Calculated properties

| formula | space group | system | method | remark | result |
|---|---|---|---|---|---|
| a-Ga-Zn-O (cation ratio Ga:Zn = 1:1) | - | Zn atom (bonded to 4 O; 2.92 Å from the defect) at an O vacancy (charge +2; the missing O was bonded to 1 Ga and 3 Zn; nearest metals Ga at 2.1 Å, Zn at 2.7 Å, Zn at 2.8 Å, Zn at 2.9 Å and Ga at 3.2 Å) | DFT (r2SCAN) | not checked against measurements; a learned potential made the glass; includes a lasting rearrangement of the glass; without the cell's charged background, about 0.2 eV higher per unit of positive charge; with the core hole its sign may differ | Zn 1s binding energy shift in the initial-state approximation, relative to the Zn mean in the pristine film 0.20 eV; Zn 1s binding energy shift in the initial-state approximation, relative to the same atom without the defect 0.16 eV |
| ordered Hf₀.₅Zr₀.₅O₂ | Pc | (Ti_Hf + C_O) complex, polar orthorhombic phase, Hf and Zr in alternate (001) planes, charge -1, spin 1/2, on the O site with 2 Hf and 1 Zr at a mean 2.11 Å, about C1 symmetry, nucleus: O with 2 Zr at 2.03 to 2.15 Å and 1 Hf at 2.11 Å, 2.93 Å from the atom with the most spin | r2SCAN on HSE06 geometries | this charge is never the stable one; in a test radical the isotropic part was over 25% off the all-electron value | ¹⁷O A_iso -9.35 MHz; uniaxial hyperfine constant b of the oxygen-17 nucleus (A∥ = a + 2b) -2.86 MHz |
| wurtzite gallium(III) nitride | P6₃mc | (Mg_Ga + Al_Ga) complex, charge 0, spin 1/2, about C1 symmetry, nucleus: Al with 4 N at 1.85 to 1.91 Å, part of the defect, 3.8 Å from the atom with the most spin | hybrid DFT (HSE06) | may not be the lowest state of this charge; not fully relaxed; the cell is far too small for this state | ²⁷Al quadrupolar coupling constant -3.80 MHz; quadrupolar asymmetry parameter ηQ 0.43; atomic spin population (Voronoi partitioning) 0.000 electrons; atomic d spin population ρd (PAW sphere) 0.001 electrons |
| Ta | Im-3m | Ir migration by the vacancy mechanism, on Ta's site, paired with a vacancy of Ta | DFT (r2SCAN) | not checked against measurements | migration barrier in all three dimensions 2.20 eV; maximum saddle-point energy of the dopant-moving jumps, with the lowest dopant–vacancy pair as zero 2.20 eV; vacancy–solute binding energy, positive for attraction 0.35 eV |
| β-gallia | C2/m | Re_Ga, on the Ga site with 6 O neighbours at a mean 2.00 Å, net spin 2 μB at charge +2 and 3 μB at charge +1 | HISS | such values missed their lab check | free-to-bound emission linewidth at 0 K (electron capture in charge state +2) 0.60 eV |
| amorphous Al2O3 on amorphous In3GaZn2O8 | - | O atom (bonded to 2 Al at 1.84 to 2.01 Å and 2 In at 2.06 to 2.29 Å; 4.4 Å from the defect's centre; 0.6 Å into the amorphous In3GaZn2O8 from the interface) at an O vacancy (charge +2; 1.2 Å into the amorphous Al2O3 from the interface) in a stack | PBEsol ΔSCF on HSE06 geometries | atoms' shifts narrowly missed their lab check; one small model of the interface; includes a wider rearrangement of the stack | O 1s core-level shift with respect to the mean binding energy in the interior of a-In₃GaZn₂O₈ without the defect 0.80 eV; O 1s initial-state shift with respect to the average binding energy in the interior of the amorphous In₃GaZn₂O₈ without the defect 0.25 eV; final-state shift ΔEFS(O 1s) vs. the mean line inside a-In₃GaZn₂O₈ without the defect 0.55 eV |
| B1 tantalum monocarbide | - | migration of the B_C–V_C pair, path: the lowest for long-range travel | DFT (r2SCAN) | a rival form or path lies close; not checked against measurements | volume of migration, defined as +∂Em/∂p 3.9 Å^3; rate of change of the diffusion barrier with equibiaxial tensile strain in the (001) plane, lowest value over orientations -208 meV/%; dE_m/dε for in-plane biaxial strain, (001) plane (ε > 0 in tension, max. over orientations) -57 meV/%; minimum strain derivative of the migration barrier over orientations, uniaxial stress along [100] (tensile strain positive) -124 meV/%; largest (most positive) strain coefficient of the migration energy among orientations, under uniaxial tension along [100] 5 meV/% |
| N substituting for O near the interface of SiO₂ on Si₃N₄ | - | 0.3 Å into the amorphous Si3N4 from interface 2, at a site bonded to 2 Si | DFT (r2SCAN) | one site in one model; one charge is only metastable; the glass itself may hold the carrier; the same calculation in HSE06 missed its lab check | (+1/0) charge transition level above the a-Si₃N₄ VBM -0.36 eV |
| silicon dangling bond backed by one germanium, one oxygen and one silicon atom near the interface of HfO₂/SiO₂ on Si₀.₅Ge₀.₅(001) strained to the silicon lattice | - | 0.7 Å into the Si0.5Ge0.5 from interface 1, the upper (001) face of Si0.5Ge0.5 against SiO2, total charge 0, reaction: among the atoms of Si• + H2S, a step that breaks Ge-Si, Hf-S and S-H and forms Si-H and Si-S | r2SCAN+rVV10 + transition-state theory with a kT/h prefactor | one path at one site in one model; a more direct path may be much lower; not checked against measurements | log10 of the ZPE-corrected forward rate constant in s⁻¹ at 125 °C -9.7; log10 of the ZPE-corrected forward rate constant in s⁻¹ at 400 °C -0.2; log10(k_rev/s⁻¹) with zero-point energy correction at 125 °C -9.2; log10(k_rev/s⁻¹) with zero-point energy correction at 400 °C 0.1 |
| Ru(Me-amd)2(CO)2 adsorbed on Ru(0001) precovered with 7.5 O per nm² | - | 1.59 nm² cell, Me-amd: N,N'-dimethylacetamidinate | r2SCAN+rVV10//rev-vdW-DF2 | the same calculation in rev-vdW-DF2 missed its lab check on clean surfaces | surface binding energy of the adsorbate, Eb (negative if bound) -4.30 eV; shift in adsorption energy vs. the clean surface (positive if weaker) 1.22 eV |
| bare β-Si3N4(0001) | - | reaction SiH2(NEt2)2 → SiH2(NEt2)* + NEt2* (dissociative adsorption), 1.50 nm² cell | r2SCAN+rVV10 | this method missed its lab check on barriers; other bonds change too | activation energy of the backward reaction 4.41 eV |
| baddeleyite-type hafnium dioxide | - | (Zr_Hf + Ca_Hf) complex, charge -1, spin 1/2, about C1 symmetry | hybrid DFT (HSE06) | this charge is never the stable one | spin population summed over all Ca atoms 0.01 electrons; spin population summed over all Hf atoms -0.03 electrons; spin population summed over all O atoms 1.01 electrons; spin population summed over all Zr atoms 0.00 electrons |
| zinc-blende ZnS | F4̄3m | P_S | DD-RSH-CAM | a charge may not be stable; this method missed its lab check | maximum stable charge state 2 e |
| CH₃CH₂CH adsorbed on the Si/Ti-terminated Ti₅Si₃(0001) surface | - | - | rev-vdW-DF2 | the program warned about an electronic state | q_Bader(ads) -0.89 e; adsorption-induced work function shift Δφ for a surface area of 1.44 nm² per adsorbate -0.39 eV; highest harmonic wavenumber of the adsorbate 3015 cm^-1 |
| a-In-Ga-O (cation ratio In:Ga = 1:5) | - | In atom (with a share of the trapped electrons; neighbours O at 2.12, 2.17, 2.29 and 2.48 Å; nearest metal Ga at 2.58 Å; 2.09 Å from the defect) at an O vacancy holding one H (charge -1; as H on metal; the missing O was bonded to 1 In and 2 Ga; nearest metals Ga at 1.8 Å, In at 2.1 Å, Ga at 2.1 Å, Ga at 3.4 Å and Ga at 3.6 Å) | HSE06 ΔSCF on r2SCAN geometries | not checked against measurements; a learned potential made the glass; metals trap two of the electrons, and in HSE06 such forms are almost never as stable as charge +1; without the cell's charged background, about 0.2 eV higher per unit of positive charge | In 3d binding energy relative to the average for indium in the defect-free film -1.00 eV |
| zinc-blende indium(III) phosphide | F4̄3m | Ga_P, charge 0, spin 1, about C3v symmetry, nucleus: In with 1 Ga at 2.54 Å and 3 P at 2.57 Å, 2.54 Å from the atom with the most spin | PBEsol on HSE06 geometries | the ground state is unsure | atomic spin population (Voronoi partitioning) 0.007 electrons |
| gaseous [AlBr3]2 | - | name: aluminium tribromide dimer | binary-encounter-Bethe (BEB) theory on G0W0 levels//ωB97X-D3(BJ) | this method missed its lab check | peak electron-impact total ionization cross section (TICS) 29.5 Å² |
| (0001) surface of AlN with an F : top-Al ratio of 3 : 4 | - | ligand transfer F* + Hacac → acac* + HF, which hands acac to a top Al atom (originally bonded to 3 N and 3 F), 1.33 nm² cell | transition-state theory on HSE06-D3(BJ)//r2SCAN+rVV10 | r2SCAN+rVV10 missed its lab check on barriers; a bond has opened before the start, over an unknown barrier; the barrier may be largely the molecule's release from another site; the polar slab has an unscreened field; the products lie above the transition state | log10 k_ads→TS (s⁻¹) at 150 °C, adsorbed state as reactant 7.3; log10 k_ads→TS (s⁻¹) at 250 °C, adsorbed state as reactant 8.4; log10 k_ads→TS (s⁻¹) at 350 °C, adsorbed state as reactant 9.1 |
| initially bare ZrN(100), after adsorbing 19.1 Cl per nm² | - | reaction Cl(g) → Cl(surface), 0.84 nm² cell | RPBE//r2SCAN+rVV10 | not checked against measurements; a rebuilt layer, which a real surface needn't reach; its electronic state is in doubt; the slab may be too thin | average reaction energy from zero to this coverage -3.04 eV |
| sapphire (aluminium oxide) | - | (Hf_Al + F_O) complex, charge +1, spin 1/2, about C1 symmetry, nucleus: O with 4 Al at 1.83 to 2.01 Å, 3.48 Å from the atom with the most spin | hybrid DFT (HSE06) | - | smallest-magnitude principal value of the ¹⁷O hyperfine tensor -15.7 MHz; ¹⁷O principal hyperfine coupling constant (middle by magnitude) -15.7 MHz; largest-magnitude principal value of the ¹⁷O hyperfine tensor -20.8 MHz; core correction A1c to the ¹⁷O Fermi-contact hyperfine coupling 0.86 MHz |
| the second intermediate in the aqueous cleavage of the Si-O bond of Si(CH3)(OH)2-OSi(OH)3 (a cluster model of a low-k organosilicate) by HF with HCl | - | 3 further explicit waters, etchant at 1 mol/L, its parts already together, associative path; at this point: adduct | ωB97M-V/SMD//B3LYP-D4 | - | Si–O(leaving group) Wiberg bond index 0.35; charge of the central Si in Knizia's intrinsic atomic orbital scheme 1.85 e; IAO charge q(O) of the leaving atom -0.87 e; Si–F Wiberg index for the newly created bond 0.54 |
| Zn_Hf point defect close to the interface of amorphous HfO₂ on amorphous InGaZn₄O₇ | - | 2.5 Å into the amorphous HfO2 from interface 1, at a site bonded to 7 O | hybrid DFT (HSE06) | one site in one model; this method missed its lab check | one third of the trace of the 17O hyperfine tensor A, atom with the most spin, charge state +1 -41.1 MHz |
| bare W(100) | - | one impact of a neutral 25 eV He atom, incident along the normal, on a line that passes 0.90 Å from W at the top and 1.31 Å from W 1.5 Å below the top, slab at 0 K, depths below the host's highest atom, negative above it | r2SCAN molecular dynamics | one trajectory, not a mean | projectile depth at 12.7 fs 0.01 angstrom; projectile depth at 15.1 fs 0.29 angstrom; projectile depth at 40.7 fs 1.00 angstrom; projectile depth at 47.9 fs 2.34 angstrom; projectile depth at 96.4 fs 5.27 angstrom; projectile depth at 191.6 fs 5.30 angstrom |
| amorphous In-Zn oxide (In:Zn = 2:1) | - | O atom (bonded to 3 In and 1 Zn; 3.65 Å from the defect) at an O vacancy holding two H (charge +2; as one H on metal and a hydroxyl; the missing O was bonded to 1 In and 2 Zn; nearest metals Zn at 1.7 Å, In at 2.1 Å, Zn at 2.5 Å, In at 3.4 Å and In at 3.5 Å) | DFT (r2SCAN) | not checked against measurements; a learned potential made the glass; without the cell's charged background, about 0.2 eV higher per unit of positive charge; with the core hole its sign may differ | O 1s binding energy shift in the initial-state approximation, relative to the O mean in the pristine film 0.41 eV; O 1s binding energy shift in the initial-state approximation, relative to the same atom without the defect 0.02 eV |